Simulation summary

Formula & Symmetry & Functional & Remark & N(E) within ~0.4 eV of E$_{F}$ [states/eV per atom] \\
\hline
potassium nickel selenide (KNi$_{2}$Se$_{2}$) & I4/mmm & GGA-PBEsol & doubtful: the average over energy may be far from the value at the Fermi level itself, and can even change the other way & 1.087 \\